DFT results

| formula | symmetry | functional | remark | result |
|---|---|---|---|---|
| Sc5Ru2 | C2/c | r²SCAN | - | colour CIELAB (L*) 77; colour CIELAB (a*) -1; colour CIELAB (b*) -1; colour CIELAB (C*) 1 |
| CsPdRhF6 | Imma | r²SCAN | - | field gradient Vzz (Cs) -0.27 ×10²¹ V/m²; field gradient's asymmetry (Cs) 0.55; quadrupole coupling size (Cs) 0.022 MHz; highest NQR line (Cs) 0.005 MHz; field gradient Vzz (Rh) 6.43 ×10²¹ V/m²; field gradient's asymmetry (Rh) 0.03 |
| Tl2SrCuCl5 | Cmc2_1 | r2SCAN+rVV10 | - | volume 27.2 Å³/atom |
| Sm2SCl4 | C2/c | GW (G0W0 from r2SCAN) | 4f levels left out | calculated least direct gap 5.65 eV; quasiparticle weight at valence top 0.78; quasiparticle weight at conduction bottom 0.82 |
| Tl2SnTeS5 | Cmc2_1 | r2SCAN+rVV10 | - | field gradient Vzz (Sn) -10.6 ×10²¹ V/m²; field gradient's asymmetry (Sn) 0.33; field gradient Vzz (Te) -22.8 ×10²¹ V/m²; field gradient's asymmetry (Te) 0.19 |
| CuCd(SeO3)2 | P2_1/c | r²SCAN | - | nearest neighbours (Se–O) 1.69 Å; nearest neighbours (Cu–O) 1.91 Å; nearest neighbours (Cd–O) 2.29 Å |
| Y4AgAl12 | Im-3m | r²SCAN | - | energy of formation -0.44 eV/atom |
| Y2SbTe | P4/mmm | r2SCAN+rVV10 | - | nearest neighbours (Y–Sb) 3.08 Å; nearest neighbours (Y–Te) 3.08 Å |
| CaSc2S4 | Fd-3m | r²SCAN | - | energy above hull 75 meV/atom; cohesive energy 5.34 eV/atom; density 2.57 g/cm³ |
| ScPdAl2 | Cmcm | r²SCAN | - | electrons per atom (filled shells, Sc 3d) 1.8; band centre from the Fermi level (filled shells, Sc 3d) -1.85 eV; electrons per atom (filled shells, Pd 4d) 9.3; band centre from the Fermi level (filled shells, Pd 4d) -4.12 eV; electrons per atom (filled shells, Al 3p) 2.4; band centre from the Fermi level (filled shells, Al 3p) -2.99 eV |
| Fe3Pd4Cu | I4/mmm | r²SCAN | - | absorption of a small sphere in water (400 to 700 nm) 14 μm²/μm³; absorption of a small sphere in water (700 to 1350 nm) 4.7 μm²/μm³ |
| TiRhSn | P-62m | r²SCAN | - | states at Fermi level with spin-orbit coupling 0.35 per eV per atom |
| LaTaO4 | C2/c | r²SCAN | - | electron density of states mass 2.7 m_e; effective density of conduction states at 300 K 1.1e+20 per cm³; distance to the next conduction band 0.04 eV; hole mass 2.4 m_e; hole density of states mass 3.5 m_e; effective density of valence states at 300 K 1.7e+20 per cm³ |
| Sr4Ni | Cmce | r2SCAN+rVV10 | - | bulk modulus 16 GPa |
| BaSrSi4O4N4 | P1 | r²SCAN | - | hole mass (at 4° from [110]) 2.0 m_e; hole mass (along [1−10]) 3.4 m_e; hole mass (at 4° from the normal to the ab plane) 15 m_e |
| Sc4InN2S | P-6m2 | r²SCAN | - | electrons per atom (filled shells, Sc 3d) 1.6; band centre from the Fermi level (filled shells, Sc 3d) -2.83 eV; electrons per atom (filled shells, In 5s) 1.2; band centre from the Fermi level (filled shells, In 5s) -5.16 eV; electrons per atom (filled shells, In 5p) 2.3; band centre from the Fermi level (filled shells, In 5p) -2.14 eV |
| Ca2HoUO6 | R3 | r2SCAN+U | - | sizes of spin moments without 4f moments (with spin-orbit coupling, U) 0.89 μB; net spin moment without 4f moments (with spin-orbit coupling) 0.95 μB per formula unit |
| Sc4Pd2Pt | R-3m | r²SCAN | - | absorption of a small sphere in water (400 to 700 nm) 26 μm²/μm³; absorption of a small sphere in water (700 to 1350 nm) 6.1 μm²/μm³ |
| LaInGaSn | Pmmm | r²SCAN | - | plasma frequency 6.06 eV; rms Fermi velocity 9.13 ×10⁵ m/s; resistivity times mean free path 13.1 ×10⁻¹⁶ Ω m²; lowest plasma frequency 5.65 eV; highest plasma frequency 6.54 eV; resistivity times mean free path along best axis 11.7 ×10⁻¹⁶ Ω m² |
| Tb3SiBr3 | I4132 | r2SCAN+rVV10 | - | shear modulus 28.4 GPa; Young's modulus 70.2 GPa; Poisson ratio 0.23; density 6.51 g/cm³; hydrostatic bulk modulus 44.1 GPa; universal anisotropy index 1.3 |
| CuAsP | P2_1/c | r²SCAN | - | shear modulus 50.5 GPa; Young's modulus 127 GPa; Poisson ratio 0.26; density 5.27 g/cm³; hydrostatic bulk modulus 86.3 GPa; universal anisotropy index 0.45 |
| FeRhIrGa | F-43m | r²SCAN | - | states at Fermi level with spin-orbit coupling 0.52 per eV per atom |
| Y2Ag4Al3 | Fmmm | r²SCAN | - | permittivity at 633 nm (ε1) -0.86; permittivity at 633 nm (ε2) 20 |
| Ti6TaIn | R-3m | r²SCAN | - | magnetisation 0.45 T; spin polarisation at Fermi level 19 % |
| AgCuCdSiTe4 | I-4 | r2SCAN+rVV10 | - | bulk modulus 52 GPa |
| InTi5Se8 | C2/m | r²SCAN | - | mean Bader basin volume (In) 28.3 Å³; mean Bader basin volume (Ti) 10.3 Å³; mean Bader basin volume (Se) 27.9 Å³ |
| Ba2FeSe3 | Pnma | r2SCAN+rVV10 | - | electrons per atom (filled shells, Ba 5p) 6.0; band centre from the valence band top (filled shells, Ba 5p) -13.29 eV; electrons per atom (filled shells, Fe 3d) 6.4; band centre from the valence band top (filled shells, Fe 3d) -3.23 eV; electrons per atom (filled shells, Se 4p) 5.3; band centre from the valence band top (filled shells, Se 4p) -2.72 eV |
| C24H24F6PS16 | P-1 | r2SCAN+rVV10 | - | absorption of a small sphere in water (400 to 700 nm) 2.7 μm²/μm³; absorption of a small sphere in water (700 to 1350 nm) 2.1 μm²/μm³ |
| YbCo2Al8 | Pbam | r²SCAN | - | energy of formation -0.43 eV/atom |
| ZrRhAg2 | I4/mmm | r²SCAN | - | volume 17.0 Å³/atom |
| Ba3Eu2MoO9 | C2/m | r²SCAN | - | nearest neighbours (Mo–O) 1.91 Å; nearest neighbours (Eu–O) 2.19 Å; nearest neighbours (Ba–O) 2.77 Å |
| BaSr2Zn4 | Immm | r²SCAN | - | bulk modulus 28 GPa |